According to r²SCAN+U, Tl2NpBr2Cl4 in C2/m has an average Bader volume of Tl of 33.8 Å^3, an average Bader volume of Np of 18.5 Å^3, an average Bader volume of Br of 38.5 Å^3 and an average Bader volume of Cl of 32.9 Å^3.